DFT results

| formula | symmetry | case | method | E_surf [J/m²] |
|---|---|---|---|---|
| AlZn (110) | P4/mmm | slab thickness = 6.0 Å | r2SCAN | 1.06 |
| O₄TaY (110) | I4₁md | slab thickness = 9.8 Å | HSE06 | 0.85 |